K2PdBr2Cl4 [I4/mmm] / r²SCAN+rVV10 / Pd–Cl nearest-neighbor distance 2.33 Å / Pd–Br nearest-neighbor distance 2.47 Å / K–Br nearest-neighbor distance 3.48 Å
VFe2Ni [R-3m] / r²SCAN / Fe–Fe nearest-neighbor distance 2.49 Å / V–Ni nearest-neighbor distance 2.52 Å
K3Ag3Nb2S8 [C2/c] / r²SCAN+rVV10 / Nb–S nearest-neighbor distance 2.27 Å / Ag–S nearest-neighbor distance 2.52 Å / K–S nearest-neighbor distance 3.20 Å
EuPt4Hg [F-43m] / r²SCAN / Pt–Pt nearest-neighbor distance 2.69 Å / Pt–Hg nearest-neighbor distance 3.16 Å / Eu–Pt nearest-neighbor distance 3.17 Å
Ca4PdCu3 [Pmm2] / r²SCAN / Cu–Cu nearest-neighbor distance 2.44 Å / Pd–Cu nearest-neighbor distance 2.56 Å / Ca–Cu nearest-neighbor distance 2.97 Å / Ca–Pd nearest-neighbor distance 3.03 Å
FeAuAl2 [P4/mmm] / r²SCAN / Fe–Al nearest-neighbor distance 2.51 Å / Au–Al nearest-neighbor distance 2.74 Å
Co3RhS6 [R-3] / r²SCAN / Co–S nearest-neighbor distance 2.23 Å / Rh–S nearest-neighbor distance 2.38 Å
Sc6AsSe5 [C2/m] / r²SCAN / Sc–As nearest-neighbor distance 2.62 Å / Sc–Se nearest-neighbor distance 2.74 Å
ordered Mg0.5Zn0.5Al3 [Amm2] / r²SCAN / Zn–Al nearest-neighbor distance 2.80 Å / Al–Al nearest-neighbor distance 2.82 Å / Mg–Zn nearest-neighbor distance 2.83 Å
K2TlInCl6 [R3] / r²SCAN+rVV10 / In–Cl nearest-neighbor distance 2.52 Å / Tl–Cl nearest-neighbor distance 3.03 Å / K–Cl nearest-neighbor distance 3.07 Å
PmSI [R-3m] / r²SCAN+rVV10 / Pm–S nearest-neighbor distance 2.76 Å / Pm–I nearest-neighbor distance 3.32 Å
RbLu2CuSeS3 [Cmcm] / r²SCAN / Cu–S nearest-neighbor distance 2.32 Å / Cu–Se nearest-neighbor distance 2.41 Å / Lu–S nearest-neighbor distance 2.67 Å / Rb–Se nearest-neighbor distance 3.21 Å
ZrTaB4 [P6/mmm] / r²SCAN / B–B nearest-neighbor distance 1.80 Å / Ta–B nearest-neighbor distance 2.44 Å / Zr–B nearest-neighbor distance 2.53 Å
VPt9In2 [P4/mmm] / r²SCAN / Pt–Pt nearest-neighbor distance 2.72 Å / V–Pt nearest-neighbor distance 2.72 Å / Pt–In nearest-neighbor distance 2.81 Å
MoPt2Cu [P4/mmm] / r²SCAN / Pt–Cu nearest-neighbor distance 2.67 Å / Mo–Pt nearest-neighbor distance 2.74 Å
SrNi5Ge3 [Cmcm] / r²SCAN / Ni–Ge nearest-neighbor distance 2.29 Å / Sr–Ge nearest-neighbor distance 3.17 Å
C4H5AgN4O3 [P21] / r²SCAN+rVV10 / N–H nearest-neighbor distance 1.02 Å / C–H nearest-neighbor distance 1.08 Å / O–N nearest-neighbor distance 1.24 Å / C–N nearest-neighbor distance 1.32 Å / Ag–N nearest-neighbor distance 2.16 Å
Ta5Mo4 [P-3m1] / r²SCAN / Ta–Mo nearest-neighbor distance 2.71 Å / Mo–Mo nearest-neighbor distance 2.72 Å
ZnInAlTe3Se [P1] / r²SCAN+rVV10 / Al–Se nearest-neighbor distance 2.42 Å / Zn–Se nearest-neighbor distance 2.49 Å / Al–Te nearest-neighbor distance 2.62 Å / In–Se nearest-neighbor distance 2.63 Å
ZnInAlTe4 [I-4] / r²SCAN+rVV10 / Al–Te nearest-neighbor distance 2.64 Å / Zn–Te nearest-neighbor distance 2.66 Å / In–Te nearest-neighbor distance 2.80 Å
Cs4KPu3O12 [Immm] / r²SCAN / Pu–O nearest-neighbor distance 1.82 Å / K–O nearest-neighbor distance 2.62 Å / Cs–O nearest-neighbor distance 3.16 Å
K3AcPu2S6 [C2/m] / r²SCAN+rVV10 / Pu–S nearest-neighbor distance 2.83 Å / Ac–S nearest-neighbor distance 2.97 Å / K–S nearest-neighbor distance 3.15 Å
K2Li2SrF7 [C2/m] / r²SCAN / Li–F nearest-neighbor distance 1.87 Å / Sr–F nearest-neighbor distance 2.48 Å / K–F nearest-neighbor distance 2.63 Å
LiMg2MnO4 [I-4m2] / r²SCAN+U / Mn–O nearest-neighbor distance 1.94 Å / Mg–O nearest-neighbor distance 2.01 Å / Li–O nearest-neighbor distance 2.07 Å
Y2RuZn2 [Immm] / r²SCAN / Zn–Zn nearest-neighbor distance 2.38 Å / Ru–Zn nearest-neighbor distance 2.64 Å / Y–Ru nearest-neighbor distance 2.91 Å
BaCu2In3 [P6/mmm] / r²SCAN / Cu–In nearest-neighbor distance 2.78 Å / Ba–Cu nearest-neighbor distance 3.52 Å
ordered W0.125Mo0.875 [R-3m] / r²SCAN / Mo–Mo nearest-neighbor distance 2.73 Å / W–Mo nearest-neighbor distance 2.73 Å
La6Bi2Sb3Se [C2/m] / r²SCAN+rVV10 / La–Se nearest-neighbor distance 3.19 Å / La–Sb nearest-neighbor distance 3.22 Å / La–Bi nearest-neighbor distance 3.25 Å
C13H14BrNO3 [C2] / r²SCAN+rVV10 / C–H nearest-neighbor distance 1.08 Å / C–O nearest-neighbor distance 1.22 Å / C–N nearest-neighbor distance 1.36 Å / C–C nearest-neighbor distance 1.39 Å / C–Br nearest-neighbor distance 1.98 Å
Sc8As3P3S [R-3m] / r²SCAN / Sc–P nearest-neighbor distance 2.63 Å / Sc–S nearest-neighbor distance 2.64 Å / Sc–As nearest-neighbor distance 2.70 Å
Ni3Rh4Ir2 [C2/m] / r²SCAN / Rh–Rh nearest-neighbor distance 2.54 Å / Ni–Rh nearest-neighbor distance 2.60 Å / Rh–Ir nearest-neighbor distance 2.63 Å
NiTeF6 [R-3] / r²SCAN+U / Ni–F nearest-neighbor distance 2.00 Å / Te–F nearest-neighbor distance 2.08 Å